| Crystal | Space group | Theory | Average volume per atom [Å^3/atom] |
|---|---|---|---|
| ordered InP0.625As0.375 | Pm, monoclinic | GFN1-xTB (tight binding) | 27 |